{"compound": "bare tetragonal SrTiO3(001), SrO-ended", "system": "ordered monolayer of the sulfonic acid C4H10O3S (R-SO3H → RSO3* + H*, R = butyl, H* on a surface anion), molecular coverage 2.2 nm⁻², 2 per periodic cell", "method": "rev-vdW-DF2", "number of gauche defects in the tails [per cell]": 0, "mean molecule–substrate bond count [per molecule]": 3.5, "mean O_ads–Sr_surf bond length [angstrom]": 2.74}